Computed values

Formula & Symmetry & Functional & Remark & Result \\
\hline
C$_{2}$GeV$_{4}$Zn & P-6m2 & DFT-r2SCAN & - & volume 11.8 Å³/atom \\
Co$_{3}$InTi$_{2}$ & P4/mmm & DFT-r2SCAN & - & μ$_{0M}$ 0.15 T; spin polarization at E$_{F}$ -53 % \\
Ag$_{3}$La$_{4}$Sn & I4/mmm & DFT-r2SCAN & - & ε$_{2}$ at 3 eV excluding the intraband (Drude) term 11; ε$_{2}$ at 5 eV excluding the intraband (Drude) term 7.6 \\
CaAg2(CO3)2 & P-3 & r2SCAN+rVV10 & elastically unstable & elastic constant C$_{15}$ -1.3 GPa \\
Ca$_{2}$MoO$_{4}$ & Pbca & r2SCAN+U & - & electron effective mass for density of states calculations 13 m_e; 300 K effective density of conduction-band states N$_{C}$ 1.2e+21 per cm³; gap to the next-higher conduction band in the same spin channel 0.00 eV; hole effective mass 3.5 m_e; hole density-of-states effective mass 6.2 m_e; valence-band effective DOS at 300 K 3.8e+20 per cm³ \\
Ba$_{3}$O$_{8}$Ti$_{3}$ & P-1 & r2SCAN+U & - & electron effective mass for density of states calculations 2.2 m_e; 300 K effective density of conduction-band states N$_{C}$ 8.2e+19 per cm³; gap to the next-higher conduction band in the same spin channel 0.02 eV; hole effective mass 1.9 m_e; hole density-of-states effective mass 3.2 m_e; valence-band effective DOS at 300 K 1.5e+20 per cm³ \\
O$_{6}$S$_{2}$Sr & R3 & r2SCAN+rVV10 shifted to the HSE06 gap & - & ordinary-ray index of refraction at a wavelength of 589 nm 1.57; n (E ∥ c, λ = 589 nm) 1.55 \\
Li$_{8}$SSb$_{2}$ & Immm & DFT-r2SCAN & - & m$_{e}$* along c 0.28 m_e; electron effective mass along the a axis 0.50 m_e; conduction-band effective mass along b 0.79 m_e \\
FeSe$_{5}$V$_{2}$ & Cmcm & r2SCAN+rVV10 & - & D(E$_{F}$) 0.39 per eV per atom \\
Ga$_{4}$LaPt$_{2}$Rh & R-3m & DFT-r2SCAN & - & D(E$_{F}$) 0.32 per eV per atom \\
Cu$_{2}$NiSc$_{3}$Zn$_{3}$ & P-62m & DFT-r2SCAN & - & E$_{form}$ -0.36 eV/atom \\
N$_{5}$NbSr$_{5}$ & Pbcm & DFT-r2SCAN & - & bulk-to-shear modulus ratio 2.13; P-wave velocity V$_{P}$ 5.19 km s⁻¹; speed of sound (transverse waves) 2.79 km s⁻¹; Debye velocity 3.11 km s⁻¹; θ$_{D}$ 347 K; minimum lattice thermal conductivity κ$_{min}$ 0.84 W/m-K \\